compound; symmetry; system; theory; remark; result
La5Si2Sb; Fmmm, no. 69; Va_La^0 center (site 1 of 3), 32-atom cell; optB88-vdW; doubtful: the cells may differ in a second way, such as a distortion that only some of them made, so their differences needn't come from the stated change; average DOS within approximately ±0.4 eV of the Fermi level 1.199 states/eV per atom
RuNi3Al4; Cmmm, no. 65; Au_Ru center, 1 in 4; optPBE-vdW; -; average DOS within approximately ±0.4 eV of the Fermi level 0.473 states/eV per atom
Mg7Sc; Fm-3m, no. 225; -; r²SCAN+SOC; -; average DOS within approximately ±0.4 eV of the Fermi level 0.684 states/eV per atom
L10 CoPt; P4/mmm, no. 123; Si_Pt center, 1 in 16; r²SCAN+rVV10; -; "average DOS within approximately ±0.4 eV of the Fermi level 0.791 states/eV per atom; spin polarization ratio near the Fermi energy -64.53 %; total spin magnetic moment of the cell 38.01 μB; highest spin magnetic moment among all atomic sites 2.176 μB"
Y2OI2; C2/m, no. 12; -; vdW-DF-cx; -; average DOS within approximately ±0.4 eV of the Fermi level 0.530 states/eV per atom
Ca3Mg7In4; P-1, no. 2; -; vdW-DF; -; average DOS within approximately ±0.4 eV of the Fermi level 0.478 states/eV per atom
CaSc4Ga5; P4/mmm; -; PBEsol; -; average DOS within approximately ±0.4 eV of the Fermi level 0.556 states/eV per atom
UO2; Fm-3m; -; r²SCAN+SOC; doubtful; average DOS within approximately ±0.4 eV of the Fermi level 1.176 states/eV per atom
Ba2Au4Ga3Sn; P-4m2, no. 115; Va_Ga^0 center (4-fold site), 30-atom cell; HSE06; -; average DOS within approximately ±0.4 eV of the Fermi level 0.396 states/eV per atom
sudovikovite (platinum(IV) selenide); -; -; r²SCAN+rVV10; -; average DOS within approximately ±0.4 eV of the Fermi level 0.221 states/eV per atom
Zr3SiN; Cmcm, no. 63; Ge_Si center, 1 in 6; PBEsol; -; average DOS within approximately ±0.4 eV of the Fermi level 0.496 states/eV per atom
Ta4NbC4; I4/m, no. 87; B_C center, 1 in 16; r2SCAN; -; average DOS within approximately ±0.4 eV of the Fermi level 0.339 states/eV per atom
CaScNi2Al4; Amm2, no. 38; -; PBEsol; -; average DOS within approximately ±0.4 eV of the Fermi level 0.494 states/eV per atom
NiAu5Cu6; Cmmm, no. 65; Va_Au^0 center (site 3 of 3), 36-atom cell; r²SCAN+rVV10+SOC; -; average DOS within approximately ±0.4 eV of the Fermi level 0.349 states/eV per atom
Ca3Pt2In3; P31m, no. 157; -; LDA; -; average DOS within approximately ±0.4 eV of the Fermi level 0.560 states/eV per atom
Ag2ZnGeTe4; I-42m, no. 121; Zn_Ge^0 center, 32-atom cell; TASK; -; average DOS within approximately ±0.4 eV of the Fermi level 0.322 states/eV per atom